First-principles data

Crystal & Space group & Case & Method & Calculated bandgap energy [eV] & lab value \\
\hline
In4NP3 & P3m1 & - & HSEsol & 0.00 & - \\
Ti3MoCu2 & No. 164 & - & HISS & 0.00 & - \\
In2S2Te & No. 109 & - & mBJ & 2.37 & - \\
Cu2AgVTe4 & P-42m & - & HSE06 & 1.17 & - \\
YScIn2N4 & No. 10 & (001) in-plane biaxial strain of -1.2% & r2SCAN0 & 3.94 & - \\
CaLi2S2 & No. 164 & - & r2SCAN+D3(BJ) & 3.75 & - \\
cotunnite HfO2 & Pnma & +1.2% biaxial strain in the (001) plane & r2SCAN & 4.01 & unstrained HfO2 (phase not stated): band gap 5.65 eV (indirect) \\
half-Heusler LiZnAs & F-43m & -1% uniaxial strain along [110] & HSE06 & 1.61 & unstrained LiZnAs (F-43m): band gap 1.5 eV (direct) \\
Sn2Pb2S2TeSe & No. 6 & +1.2% strain applied along the [100] axis & DD-RSH-CAM & 0.92 & - \\
SnSi7 & No. 146 & - & vdW-DF-cx & 0.00 & - \\
Ta5ZrC3 & No. 156 & - & r2SCAN+D3(BJ)-ATM & 0.00 & - \\
RbAlPH & No. 186 & (0001) in-plane biaxial strain of -3% & rev-vdW-DF2 & 2.01 & - \\
BaCa2Pb3S6 & No. 12 & - & HSE06 & 2.35 & - \\
Ba3Br2Cl4 & No. 38 & - & HSE06 & 5.52 & - \\
YScAu2Ga2 & No. 12 & - & HSE06 & 0.00 & - \\
Sn3Ge3Se2Te4 & Cm & at 1.5 GPa & HSE06 & 0.49 & - \\
MgZr3O & No. 221 & - & r2SCAN+rVV10 & 0.00 & - \\
ZrNb2ReS8 & No. 156 & (0001) in-plane biaxial strain of +1.6% & HSE06+D3(BJ) & 0.00 & - \\
zincblende gallium antimonide & No. 216 & - & DSH+SOC & 0.64 & band gap 0.72 eV (cubic, 300 K) \\
Pb2Sn2Se2STe & No. 8 & (001) in-plane biaxial strain of +1% & HSE06 & 0.55 & - \\
La6MoO12 & No. 148 & (10-10) in-plane biaxial strain of -0.75% & LDA & 2.45 & - \\
TiTa4Mo & No. 12 & under uniaxial strain of +1.5% in the [100] direction, other dimensions fixed & PBEsol & 0.00 & - \\
Na2ZnGeS3Te & Cm & - & r2SCAN & 1.17 & - \\
WRh & Pmma & +1.2% biaxial strain in the (010) plane & r2SCAN & 0.00 & unstrained WRh (phase not stated): band gap 0 eV (a metal, no gap) \\